According to r2SCAN+rVV10 with HSE06 band edges, Sc replacing In in cubic ordered In<sub>0.75</sub>Al<sub>0.25</sub>As [P-43m, #215] (ordered alloy) has an only stable charge state of 0.00 e.
According to r2SCAN+rVV10 with HSE06 band edges, Sc replacing In in indium antimonide-I (remark: this method missed its lab check) has an only stable charge state of 0.00 e.
At the r2SCAN+rVV10 with HSE06 band edges level, Ba replacing Ge in triclinic ordered GeSe<sub>0.25</sub>S<sub>0.75</sub> [P-1, #2] (ordered alloy, Wyckoff position 2i, coordinated by 3 S at an average distance of 2.44 Å) shows an only stable charge state of 0.00 e.
According to r2SCAN+rVV10 with HSE06 band edges, Se replacing S in galena (lead sulfide) [Fm-3m, #225] (remark: this method missed its lab check) has an only stable charge state of 0.00 e.
According to DD-RSH-CAM, Y on Bi's site in BiSbTe3 [P2/m] (an ordered alloy) (remark: this method missed its lab check) has an only stable charge state of 0.00 e.
At the hybrid DFT (HSE06) level, Sr replacing Zn in cubic ordered Mg<sub>0.125</sub>Zn<sub>0.875</sub>Se [F-43m, #216] (ordered alloy, Wyckoff position 4b, coordinated by 4 Se at an average distance of 2.47 Å) shows an only stable charge state of 0.00 e.
At the DD-RSH-CAM level, Te replacing Se in 2H-molybdenum diselenide [P6<sub>3</sub>/mmc, #194] shows an only stable charge state of 0.00 e.
At the r2SCAN with HSE06 band edges level, a Pd interstitial defect in C40 molybdenum disilicide (remark: a lower state may be missing; this method missed its lab check) shows an only stable charge state of 0.00 e.
According to r2SCAN with HSE06 band edges, Ce replacing Ti in rutile titanium dioxide [P4<sub>2</sub>/mnm, #136] (remark: a further charge may be stable; not checked against measurements) has an only stable charge state of 0.00 e.
According to hybrid DFT (HSE06), Se replacing Te in rhombohedral Bi<sub>3</sub>SbTe<sub>6</sub> [R-3m, #166] (ordered compound, not a random alloy, Wyckoff site 3a, 6 × Bi at d<sub>avg</sub> = 3.26 Å) (remark: this method missed its lab check) has an only stable charge state of 0.00 e.
According to DD-RSH-CAM, Er on In's site in InAlP2 [P-4m2] has an only stable charge state of 0.00 e.
According to DD-RSH-CAM, an Ar interstitial defect in trigonal tellurium [P3<sub>1</sub>21, #152] (remark: a lower state may be missing; this method missed its lab check) has an only stable charge state of 0.00 e.
According to hybrid DFT (HSE06), P replacing As in cubic ordered AlSb<sub>0.75</sub>As<sub>0.25</sub> [P-43m, #215] (ordered alloy) has an only stable charge state of 0.00 e.
At the hybrid DFT (HSE06) level, In replacing Al in cubic ordered Ga<sub>0.25</sub>Al<sub>0.75</sub>P [P-43m, #215] (ordered alloy) shows an only stable charge state of 0.00 e.
According to DD-RSH-CAM, Gd replacing In in bixbyite indium oxide [Ia-3, #206] (at the 24d position, 6 × O at ⟨d⟩ = 2.19 Å) (remark: a further charge may be stable) has an only stable charge state of 0.00 e.
At the DD-RSH-CAM level, a Li interstitial defect in monoclinic arsenic triselenide [P2<sub>1</sub>/c, #14] (remark: the carriers may be the host's own; a lower state may be missing; a further charge may be stable; this method missed its lab check) shows an only stable charge state of 1 e.
At the r2SCAN with HSE06 band edges level, Er on Al's site in Al8SbAs7 [F-43m] (an ordered alloy, on the 16e site with 4 As neighbours at a mean 2.48 Å) shows an only stable charge state of 0.00 e.